Relaxed structures from a DFT study of these cases:
- perovskite SrTiO3 with 1 Na for Sr and 1 Ta for Ti in 8 formula units; one quasi-random cell, stress-free
- perovskite NaTaO3; stress-free

They can include metastable forms, forms that only their symmetry keeps from distorting, and reference structures, such as a clean host or a free molecule. Many lattices were held, and may come from another functional. Learned potentials proposed many of the starting structures, and made any amorphous part.

A crystal, started in the perovskite structure (1 Na, 24 O, 7 Sr, 1 Ta and 7 Ti atoms), loosely relaxed in PBEsol with the lattice free:
40
Lattice="7.7742 0.0001 0.0016 0.0001 7.8205 -0.0041 0.0016 -0.0041 7.8038" pbc="T T T"
O 5.92 1.972 0.014
O 1.871 2.114 0.028
O 2.188 5.75 0.009
O 5.608 5.88 0.029
O 7.769 6.022 1.693
O 2.145 0.025 1.813
O 5.661 0.019 1.95
Ti 1.894 1.939 1.903
Ti 5.796 1.885 1.922
O 3.9 2.141 1.887
Ti 5.821 5.817 1.89
O 0.018 1.843 2.035
O 5.986 3.945 1.955
Ta 1.92 5.88 1.955
O 1.794 3.928 2.108
O 3.893 5.742 2.217
Sr 3.91 -0.001 3.895
Na 7.671 -0.001 3.877
O 2.071 1.875 3.919
O 5.742 1.998 3.916
Sr 3.899 3.824 3.92
Sr 7.72 3.818 3.92
O 6.05 5.872 3.914
O 1.718 6.039 3.916
O 3.895 5.931 5.646
O 1.988 3.949 5.733
Ti 1.92 1.876 5.784
Ti 5.831 1.901 5.801
O 0.01 2.032 5.813
Ti 1.9 5.823 5.825
Ti 5.829 5.84 5.757
O 5.857 0.019 5.887
O 5.806 3.931 5.868
O 1.941 0.023 6.034
O 3.9 1.946 5.953
O 0.015 5.828 6.115
Sr 3.916 0.001 7.714
Sr 7.722 0.041 7.726
Sr 3.921 3.838 7.724
Sr 7.728 3.861 7.756

A crystal, started in the perovskite structure (NaSr7TaTi7O24), relaxed in PBEsol with the lattice free:
{"group": "Cm", "cell": {"a": 11.051, "b": 11.031, "c": 7.783, "beta": 90.15}, "sites": [["Na", "2a", 0.497, 0, 0.9807], ["O", "2a", 0.2174, 0.5, 0.0003], ["O", "2a", 0.239, 0, 0.002], ["O", "2a", 0.2536, 0, 0.5026], ["O", "2a", 0.2753, 0.5, 0.5017], ["O", "4b", 0.0139, 0.2573, 0.0033], ["O", "4b", 0.1211, 0.1251, 0.2594], ["O", "4b", 0.122, 0.1244, 0.7461], ["O", "4b", 0.1233, 0.3731, 0.2861], ["O", "4b", 0.1235, 0.3731, 0.7213], ["O", "4b", 0.3705, 0.3759, 0.7797], ["O", "4b", 0.3708, 0.127, 0.2498], ["O", "4b", 0.3713, 0.1264, 0.7558], ["O", "4b", 0.3715, 0.3741, 0.223], ["O", "4b", 0.4806, 0.2616, 0.5031], ["Sr", "2a", 0.0069, 0, 0.9936], ["Sr", "2a", 0.0092, 0, 0.5006], ["Sr", "2a", 0.4951, 0, 0.5022], ["Sr", "4b", 0.2516, 0.2453, 0.5015], ["Sr", "4b", 0.2528, 0.244, 0.9928], ["Ta", "2a", 0.2467, 0.5, 0.2456], ["Ti", "2a", 0.255, 0, 0.7489], ["Ti", "2a", 0.2556, 0.5, 0.7498], ["Ti", "2a", 0.2574, 0, 0.2451], ["Ti", "4b", 0.0031, 0.2492, 0.2418], ["Ti", "4b", 0.0048, 0.2529, 0.7433]]}

A crystal, started in the perovskite structure (NaSr7TaTi7O24), relaxed in r2SCAN+rVV10 with the lattice free:
{"group": "Cm", "cell": {"a": 11.058, "b": 11.042, "c": 7.795, "beta": 90.14}, "sites": [["Na", "2a", 0.4977, 0, 0.9783], ["O", "2a", 0.2194, 0.5, 0.0004], ["O", "2a", 0.241, 0, 0.002], ["O", "2a", 0.2523, 0, 0.5026], ["O", "2a", 0.273, 0.5, 0.5014], ["O", "4b", 0.012, 0.2578, 0.0033], ["O", "4b", 0.1214, 0.1254, 0.2571], ["O", "4b", 0.1224, 0.1247, 0.7477], ["O", "4b", 0.1236, 0.3733, 0.7239], ["O", "4b", 0.1237, 0.3731, 0.2832], ["O", "4b", 0.3708, 0.376, 0.7771], ["O", "4b", 0.3711, 0.1268, 0.251], ["O", "4b", 0.3717, 0.126, 0.7545], ["O", "4b", 0.3718, 0.3744, 0.2252], ["O", "4b", 0.4828, 0.2607, 0.5031], ["Sr", "2a", 0.0068, 0, 0.9944], ["Sr", "2a", 0.0082, 0, 0.5007], ["Sr", "2a", 0.495, 0, 0.5023], ["Sr", "4b", 0.2513, 0.2455, 0.5019], ["Sr", "4b", 0.2523, 0.2443, 0.9934], ["Ta", "2a", 0.2466, 0.5, 0.2458], ["Ti", "2a", 0.2546, 0.5, 0.75], ["Ti", "2a", 0.2547, 0, 0.7493], ["Ti", "2a", 0.257, 0, 0.2451], ["Ti", "4b", 0.0026, 0.2497, 0.2419], ["Ti", "4b", 0.0042, 0.253, 0.7442]]}

A crystal, started in the perovskite structure (NaSr7TaTi7O24), relaxed in LDA with the lattice free:
{"group": "Cm", "cell": {"a": 10.949, "b": 10.928, "c": 7.699, "beta": 90.11}, "sites": [["Na", "2a", 0.4949, 0, 0.9825], ["O", "2a", 0.2141, 0.5, 0.999], ["O", "2a", 0.2386, 0, 0.001], ["O", "2a", 0.2556, 0, 0.5015], ["O", "2a", 0.2779, 0.5, 0.5012], ["O", "4b", 0.0163, 0.2576, 0.0019], ["O", "4b", 0.122, 0.1246, 0.2596], ["O", "4b", 0.123, 0.1243, 0.7439], ["O", "4b", 0.1236, 0.3726, 0.2883], ["O", "4b", 0.1244, 0.3731, 0.7181], ["O", "4b", 0.3713, 0.3756, 0.7811], ["O", "4b", 0.3716, 0.1274, 0.2475], ["O", "4b", 0.3722, 0.3742, 0.2188], ["O", "4b", 0.3723, 0.1265, 0.7562], ["O", "4b", 0.4795, 0.2626, 0.5015], ["Sr", "2a", 0.0067, 0, 0.9946], ["Sr", "2a", 0.0091, 0, 0.5019], ["Sr", "2a", 0.4943, 0, 0.5033], ["Sr", "4b", 0.251, 0.245, 0.5028], ["Sr", "4b", 0.2521, 0.2439, 0.9938], ["Ta", "2a", 0.2465, 0.5, 0.2459], ["Ti", "2a", 0.2536, 0.5, 0.7503], ["Ti", "2a", 0.2537, 0, 0.7504], ["Ti", "2a", 0.2555, 0, 0.2467], ["Ti", "4b", 0.0018, 0.2497, 0.2446], ["Ti", "4b", 0.0035, 0.2529, 0.7464]]}
